First-principles data

At the r²SCAN+rVV10 level, C11H19ClNNbOSi (space group P-1) shows a mean Bader atomic volume of chlorine of 34.5 Å3.

According to DFT-r2SCAN, CrRu₄V₃ (space group Pmmm) has a mean Bader atomic volume of vanadium of 9.2 Å3, a mean Bader atomic volume of chromium of 10.1 Å3 and a mean Bader atomic volume of ruthenium of 17.4 Å3.

According to DFT-r2SCAN, Cu₂PaSn (space group P6₃/mmc) has a mean Bader atomic volume of protactinium of 21.4 Å3, a mean Bader atomic volume of copper of 15.2 Å3 and a mean Bader atomic volume of tin of 23.4 Å3.

At the DFT-r2SCAN level, Al₂BaIn₂ (space group I4/mmm) shows a mean Bader atomic volume of barium of 28.2 Å3, a mean Bader atomic volume of indium of 30.5 Å3 and a mean Bader atomic volume of aluminum of 22.1 Å3.

At the r²SCAN+U level, Mn₂NiO₆Sn (space group P1) shows a mean Bader atomic volume of nickel of 9.2 Å3, a mean Bader atomic volume of manganese of 8.0 Å3, a mean Bader atomic volume of tin of 10.2 Å3 and a mean Bader atomic volume of oxygen of 12.0 Å3.

According to DFT-r2SCAN, Ga₃RuY₂ (space group R-3m) has a mean Bader atomic volume of yttrium of 15.8 Å3, a mean Bader atomic volume of ruthenium of 22.4 Å3 and a mean Bader atomic volume of gallium of 19.1 Å3.

According to DFT-r2SCAN, Ag₂Ca₄Pd (space group R-3m) has a mean Bader atomic volume of calcium of 16.7 Å3, a mean Bader atomic volume of palladium of 34.0 Å3 and a mean Bader atomic volume of silver of 45.0 Å3.

At the DFT-r2SCAN level, PdRhSe₃ (space group R-3) shows a mean Bader atomic volume of palladium of 16.5 Å3, a mean Bader atomic volume of rhodium of 15.8 Å3 and a mean Bader atomic volume of selenium of 22.2 Å3.

At the DFT-r2SCAN level, MoRh₆Ta (space group P4/mmm) shows a mean Bader atomic volume of tantalum of 12.2 Å3, a mean Bader atomic volume of molybdenum of 12.6 Å3 and a mean Bader atomic volume of rhodium of 14.9 Å3.

According to DFT-r2SCAN, MoNi₁₄Ta (space group P4/mmm) has a mean Bader atomic volume of tantalum of 12.0 Å3, a mean Bader atomic volume of molybdenum of 12.7 Å3 and a mean Bader atomic volume of nickel of 11.0 Å3.

At the DFT-r2SCAN level, ordered TiGe₀.₂₅Si₁.₇₅ (space group I2₁2₁2₁) shows a mean Bader atomic volume of titanium of 9.8 Å3, a mean Bader atomic volume of germanium of 17.0 Å3 and a mean Bader atomic volume of silicon of 16.3 Å3.

At the DFT-r2SCAN level, Ti2NH (space group P3m1) shows a mean Bader atomic volume of titanium of 10.4 Å3, a mean Bader atomic volume of nitrogen of 11.3 Å3 and a mean Bader atomic volume of hydrogen of 6.1 Å3.